B3LYP+D4 gives hexagonal Bi<sub>4</sub>IKO<sub>6</sub> in P6/mmm a calculated band gap E<sub>g</sub> of 3.52 eV.